One impact of a neutral 50 eV Ar atom on fluorinated (-111) facet of m-HfO2 carrying 18.3 F per nm² (incident along the normal, on a line that passes 1.14 Å from F 1.0 Å above the top and 1.30 Å from Hf 0.5 Å below the top, slab at 0 K) was studied in PBEsol on r2SCAN geometries (remark: not checked against measurements; one trajectory, not a mean), where its lasting energy change (of the relaxed slab holding the Ar and whatever left it, at rest, over the untouched slab and the free projectile) equals 7.06 eV.
Within ωB97M-V//ωB97X-D3(BJ), the gas-phase electron-impact dissociative ionization e + FeBr2(CO)2 → FeBr2(CO)⁺ + CO + 2e (remark: not checked against measurements) is found to have a 0 K thermochemical threshold energy of 9.94 eV.
An argon interstitial in h-BN in #194 was studied in DD-RSH-CAM (remark: a lower state may be missing; this method missed its lab check), where its sole stable charge state equals 0.00 e.
An iridium interstitial in gallium nitride (GaN) (total magnetization (μB): 1 for q = 0, 0 for q = -1) was studied in HISS (remark: such values missed their lab check), where its PL band width W(0 K) for hole capture by the -1 state equals 0.39 eV.
F on N's site in Si2ON2 in Cmc21 was studied in HSE06 hybrid DFT (remark: a charge may not be stable; the host's gap may be too narrow), where its E(0/-) - E_VBM equals 4.60 eV, its E_CBM - E(0/-) equals 2.00 eV, its E(-/2-) - E_VBM equals 4.61 eV and its E_CBM - E(-/2-) equals 1.99 eV.
Within HSE06 hybrid DFT, polar orthorhombic (Pca21) Hf0.75Zr0.25O2 with La on 12.5% of the cation sites and compensating vacancies on 3.12% of the O sites (stress-free, one quasi-random Hf21Zr7La4O62 cell, single domain, axis 1 the long one and 3 along the polarization as counted from fluorite) (remark: not checked against measurements; the polar phase is strongly distorted; functionals disagree widely) is found to have a piezoelectric stress coefficient e33 of -0.58 C/m².
Within ωB97M-V//ωB97X-D3(BJ), the gas-phase dissociation GaMe2(acac) → GaMe(acac) + CH3 (acac: acetylacetonato) (remark: not checked against measurements) is found to have a BDE(0 K) of 3.38 eV.
Within DD-PBE0 on HSE06 geometries, B on C's site next to interstitial F in 4H-SiC in P63mc (4H polytype, charge +1, spin 1/2, on the quasi-cubic site of C, about Cs symmetry) is found to have a sum of B atomic spin populations of 0.36 electrons, a sum of C atomic spin populations of 0.36 electrons, a sum of F atomic spin populations of 0.05 electrons and a sum of Si atomic spin populations of 0.23 electrons.